## diffusion of the interstitial H along the Σ5 (210)[001] symmetric tilt grain boundary in diamond-cubic Si, charge 0
HSE06 results
remark: not checked against measurements
defect segregation energy E_seg, referenced to the same defect in bulk silicon (negative if bound): -0.41 eV